Computed values

Compound, System, Method, Remark, Initial-state chemical shift of the O 1s binding energy from its mean in the defect-free film [eV], Initial-state O 1s core-level binding energy shift relative to the same atom in the defect-free structure [eV]
amorphous InGaZnO4 of low density (5.24 g/cm³), "O atom (bonded to 2 Ga and 1 Zn; 3.03 Å from the defect) at an O vacancy holding one H (charge +1; as H on metal; the missing O was bonded to 2 Ga and 1 Zn; nearest metals Ga at 1.7 Å, Ga at 1.8 Å, Zn at 3.4 Å, Ga at 3.9 Å and In at 3.9 Å)", DFT-r2SCAN, "not checked against measurements; a learned potential made the glass; without the cell's charged background, about 0.2 eV higher per unit of positive charge; with the core hole its sign may differ", 0.13, 0.15